At the HSE06 on r2SCAN geometries level, an In atom (bonded to 5 O at 2.12 to 2.20 Å) in InGaZnO4 with an amorphous structure (defect-free, quenched sample 3) (remark: such values missed their lab check, which had only other elements; a learned potential made the glass) shows a quadrupole coupling C_Q of ¹¹⁵In of 230 MHz.
At the r2SCAN meta-GGA level, an In atom (bonded to 5 O; to 6 O without the defect; 2.30 Å from the defect) at an O vacancy (charge +2; the missing O was bonded to 4 In; nearest metals In at 2.3 Å, In at 2.3 Å, In at 2.6 Å, In at 2.6 Å and In at 3.3 Å) in amorphous In-Ga-Zn oxide (In:Ga:Zn = 4:2:3) (remark: such values missed their lab check, which had only other elements; a learned potential made the glass) shows a quadrupole coupling C_Q of ¹¹⁵In of -206 MHz and a field-gradient asymmetry η of 0.64.
According to LAK on r2SCAN geometries, an In atom (bonded to 6 O; 3.88 Å from the defect) at interstitial H (charge -1; as a hydroxyl; nearest metals In at 2.6 Å, In at 2.6 Å, In at 2.6 Å, In at 2.8 Å and In at 3.1 Å) in amorphous In-Ga oxide (In:Ga = 3:1) (remark: such values missed their lab check, which had only other elements; a learned potential made the glass; it may ionize in a larger cell; metals trap two of the electrons, and in HSE06 such forms are almost never as stable as charge +1; includes a lasting rearrangement of the glass) has a quadrupole coupling C_Q of ¹¹⁵In of -74 MHz.
According to r2SCAN meta-GGA, an In atom (bonded to 6 O at 2.08 to 2.33 Å) in In2O3 with an amorphous structure (defect-free, quenched sample 3) (remark: such values missed their lab check, which had only other elements; a learned potential made the glass; the sign means little, as η is near 1) has a quadrupole coupling C_Q of ¹¹⁵In of -242 MHz and a field-gradient asymmetry η of 0.90.
At the LAK on r2SCAN geometries level, an In atom (bonded to 5 O; 2.86 Å from the defect) at an O vacancy holding two H (charge +2; as one H on metal and a hydroxyl; the missing O was bonded to 2 In, 1 Ga and 1 Zn; nearest metals In at 2.0 Å, In at 2.2 Å, Ga at 2.2 Å, Zn at 2.9 Å and Ga at 3.4 Å) in amorphous indium gallium zinc oxide with an atomic ratio of In:Ga:Zn = 3:1:2 (remark: such values missed their lab check, which had only other elements; a learned potential made the glass) shows a quadrupole coupling C_Q of ¹¹⁵In of -185 MHz.
At the r2SCAN meta-GGA level, an In atom (bonded to 5 O; 3.06 Å from the defect) at an O vacancy holding two H (charge +2; as one H on metal and a hydroxyl; the missing O was bonded to 3 In and 1 Ga; nearest metals In at 2.2 Å, In at 2.2 Å, In at 2.3 Å, Ga at 2.4 Å and In at 3.1 Å) in amorphous indium gallium zinc oxide with an atomic ratio of In:Ga:Zn = 4:1:1 (remark: such values missed their lab check, which had only other elements; a learned potential made the glass) shows a quadrupole coupling C_Q of ¹¹⁵In of 156 MHz and a field-gradient asymmetry η of 0.46.
At the LAK on r2SCAN geometries level, an In atom (bonded to 6 O; 2.87 Å from the defect) at interstitial H (charge +1; as a hydroxyl; nearest metals In at 2.6 Å, In at 2.6 Å, In at 2.8 Å, In at 2.9 Å and In at 3.1 Å) in amorphous indium gallium zinc oxide with an atomic ratio of In:Ga:Zn = 3:1:1 (remark: such values missed their lab check, which had only other elements; a learned potential made the glass) shows a quadrupole coupling C_Q of ¹¹⁵In of -284 MHz.